DFT results

1. Ta4VCrC4 (R-3m, rhombohedral), neutral carbon vacancy defect (Va_C) (next to 3 Ta and 3 V), 40-atom simulation cell, with respect to the elemental phases: r²SCAN+rVV10 defect formation energy 1.71 eV
2. PdCu2 (I4/mmm, tetragonal), neutral copper vacancy defect (VCu), supercell of 27 atoms, under palladium-rich conditions: MACE-MPA-0 (machine-learned potential) defect formation energy 0.90 eV
3. ZrTiSnS6, neutral zirconium antisite on the tin site (ZrSn) in a sheet, 36-atom simulation cell, with respect to the elemental phases: DFT-PBEsol defect formation energy -3.91 eV
4. Ti2Pt2Se7Te (Pm, monoclinic), neutral platinum antisite on the titanium site (PtTi) (site 2 of 2), 24-atom simulation cell, with respect to the elemental phases: DFT-r2SCAN (remark: doubtful: it includes the strain energy of another functional's geometry) defect formation energy 3.03 eV
5. La2RhPtP2 (P3m1, trigonal), neutral rhodium antisite on the phosphorus site (RhP) (next to 3 Rh), 54-atom simulation cell, with respect to the elemental phases: r²SCAN+SOC (remark: doubtful: it includes the strain energy of another functional's geometry) defect formation energy 2.92 eV
6. Ti3Nb2Al2C3 (R-3m), neutral Nb vacancy, 40-atom cell, from the pure elements: PET-OMat-S (machine-learned potential) defect formation energy 4.20 eV
7. CuHg2GaTe4 (I-4, tetragonal), neutral tellurium antisite on the mercury site (TeHg) (site 1 of 2), 32-atom simulation cell, with respect to the elemental phases: DFT-HSE06 (remark: doubtful: it includes the strain energy of another functional's geometry) defect formation energy 2.07 eV
8. Zn2SeTe (Cm, monoclinic), neutral tellurium vacancy defect (VTe) (site 1 of 3), 36-atom simulation cell, with respect to the elemental phases: DFT-PBEsol defect formation energy 2.90 eV